DD-r2SCANH with spin-orbit coupling predicts that senarmontite (antimony(III) oxide) has a DD-r²SCANH direct–fundamental gap difference Eg,dir − Eg of 0.19 eV. DD-r2SCANH with spin-orbit coupling predicts that Cs2HgI2F2 [I4/mmm, tetragonal] has a DD-r²SCANH direct–fundamental gap difference Eg,dir − Eg of 0.14 eV. DD-r2SCANH with spin-orbit coupling predicts that K2HfP2 (potassium hafnium phosphide) [Ibam, orthorhombic] has a DD-r²SCANH direct–fundamental gap difference Eg,dir − Eg of 0.00 eV. DD-r2SCANH with spin-orbit coupling gives cesium tin trichloride [R3m, rhombohedral] a DD-r²SCANH direct–fundamental gap difference Eg,dir − Eg of 0.03 eV. DD-r2SCANH with spin-orbit coupling predicts that RbLiI2 [Pna21] has a DD-r²SCANH direct–fundamental gap difference Eg,dir − Eg of 0.00 eV. DD-r2SCANH with spin-orbit coupling predicts that copper niobium selenide [I-42m, tetragonal] has a DD-r²SCANH direct–fundamental gap difference Eg,dir − Eg of 0.21 eV. DD-r2SCANH with spin-orbit coupling gives yttrium oxytelluride [I4/mmm, tetragonal] a DD-r²SCANH direct–fundamental gap difference Eg,dir − Eg of 1.17 eV. DD-r2SCANH with spin-orbit coupling gives Cs2CaCl4 (cesium calcium chloride) [I4/mmm, tetragonal] a DD-r²SCANH direct–fundamental gap difference Eg,dir − Eg of 0.04 eV. DD-r2SCANH with spin-orbit coupling predicts that K4TeO5 [I4] has a DD-r²SCANH direct–fundamental gap difference Eg,dir − Eg of 0.06 eV. DD-r2SCANH with spin-orbit coupling predicts that wurtsalt ZnZrN2 [P3m1] has a DD-r²SCANH direct–fundamental gap difference Eg,dir − Eg of 0.70 eV. DD-r2SCANH with spin-orbit coupling predicts that RbAg(IO3)4 [P1] has a DD-r²SCANH direct–fundamental gap difference Eg,dir − Eg of 0.05 eV. DD-r2SCANH with spin-orbit coupling gives K3BaHTe2 [I4mm, tetragonal] a DD-r²SCANH direct–fundamental gap difference Eg,dir − Eg of 0.00 eV. DD-r2SCANH with spin-orbit coupling predicts that Na3LuTiO5 [C2] has a DD-r²SCANH direct–fundamental gap difference Eg,dir − Eg of 0.09 eV. DD-r2SCANH with spin-orbit coupling predicts that Ba2PCl [R-3m] has a DD-r²SCANH direct–fundamental gap difference Eg,dir − Eg of 0.00 eV. DD-r2SCANH with spin-orbit coupling predicts that Rb2SbCl2F3 [Cmc21, orthorhombic] has a DD-r²SCANH direct–fundamental gap difference Eg,dir − Eg of 0.04 eV. DD-r2SCANH predicts that calcium hydride fluoride [F-43m, cubic] has a DD-r²SCANH direct–fundamental gap difference Eg,dir − Eg of 0.45 eV.